DFT results

wurtzite aluminium nitride (P6_3mc), yttrium on the aluminum site next to a nitrogen interstitial, charge +2, spin 1/2, about C1 symmetry, nucleus: Al with 4 N at 1.83 to 2.00 Å, 2.49 Å from the atom with the most spin by DD-PBE0 on HSE06 geometries → ²⁷Al nuclear quadrupole coupling constant (NQCC) 22.6 MHz, spin-up minus spin-down electron count in the atom's Voronoi cell 0.018 electrons